Calculated properties

Calculations on Li2AgAsS4 (space group I-42m) with MVS yield an average electron effective mass of 0.63 m_0.
With BLYP, we obtain for CaYCuTe3 (space group P2_1/m) an average electron effective mass of 0.39 m_0.
Calculations on BeCdHgTe3 (space group Cm) with DFT (r2SCAN) yield an average electron effective mass of 0.10 m_0.
With BEEF-vdW, we obtain for a two-dimensional crystal of NbSe2Cl2 (space group P-1) (1 layer) an average electron effective mass of 1.35 m_0.
Calculations on MgCu2SiTe2S2 (space group Pmn2_1) with DFT (PBEsol) yield an average electron effective mass of 0.20 m_0.
With rev-vdW-DF2, we obtain for YInSe3 (space group R3m) an average electron effective mass of 0.16 m_0.
Calculations on ordered KI0.75Cl0.25 (space group Pm-3m) with DFT (PBEsol) yield an average electron effective mass of 0.35 m_0.
With DFT (PBEsol), we obtain for RbNaCdO2 (space group C2/c) an average electron effective mass of 0.30 m_0.
Calculations on ordered Ba0.5Sr0.5Ga2Te4 (space group C222) with DFT (r2SCAN) yield an average electron effective mass of 0.26 m_0.
Calculations on Tl2VCl3F3 (space group Fmm2) with DFT (r2SCAN) (remark: doubtful) yield an average electron effective mass of 5.12 m_0.
With DFT (r2SCAN), we obtain for Sr2CdPAs (space group Cmc2_1) an average electron effective mass of 0.16 m_0.
With r2SCAN+D3(BJ), we obtain for ordered In0.5Ga0.5Se (space group P3m1) an average electron effective mass of 0.13 m_0.
With hybrid DFT (HSE06), we obtain for GeScGaTe4 (space group I-4) an average electron effective mass of 0.63 m_0.
With r2SCAN+rVV10, we obtain for ordered Cd0.25Hg0.5Zn0.25S (space group P3m1) an average electron effective mass of 0.08 m_0.
Calculations on Tl3SbAs2Te6 (space group C2/m) with DFT (r2SCAN) yield an average electron effective mass of 0.11 m_0.
Calculations on ordered Sn0.5Ge0.5Se2 (space group C2/c) with DFT (r2SCAN) (remark: doubtful) yield an average electron effective mass of 0.35 m_0.
Calculations on Ga2TeSe4 (space group I4/m) with MS-B86bl yield an average electron effective mass of 0.29 m_0.
With rMS-RPBEl, we obtain for ordered Mg0.2Cd0.6Hg0.2Te (space group Cm) an average electron effective mass of 0.08 m_0.
With hybrid DFT (HSE06), we obtain for InAl4N2P3 (space group R3m) an average electron effective mass of 0.17 m_0.
Calculations on Al3PAs2 (space group Cmc21) with DFT (PBEsol) (remark: doubtful) yield an average electron effective mass of 0.31 m_0.
Calculations on NaSbS2 (space group C2/m) with optB88-vdW yield an average electron effective mass of 0.24 m_0.
With HSE03, we obtain for a two-dimensional crystal of Pb2GeBr6 (space group P-31m) (4 layers) an average electron effective mass of 0.34 m_0.
Calculations on K4Ta3BiO12 (space group Im-3m) with DFT (r2SCAN) yield an average electron effective mass of 0.28 m_0.
With TASK, we obtain for Ba2CaAlGaP4 (space group Cm) an average electron effective mass of 0.33 m_0.
Calculations on Hf4IrRh3As4 (space group P-43m) with DFT (PBEsol) (remark: doubtful: the gap is so narrow that the bands may be inverted) yield an average electron effective mass of 0.11 m_0.
Calculations on ZrSOI2 (space group P-1) with DFT-LDA yield an average electron effective mass of 2.07 m_0.
Calculations on Zn3SeTe2 (space group P6_3mc) with DFT (PBEsol) yield an average electron effective mass of 0.09 m_0.
Calculations on Li2TiTeO6 (space group R3) with rMS-RPBEl (remark: doubtful) yield an average electron effective mass of 1.19 m_0.
Calculations on SbSeCl (space group R-3m) with HSE06+D3 yield an average electron effective mass of 0.26 m_0.
With DFT (r2SCAN), we obtain for Sr2TeBr2 (space group R-3m) an average electron effective mass of 0.62 m_0.
Calculations on Ba2SrLu4O9 (space group R32) with BEEF-vdW yield an average electron effective mass of 0.48 m_0.
With DFT (PBEsol), we obtain for PbCuF4 (space group C2/m) an average electron effective mass of 1.78 m_0.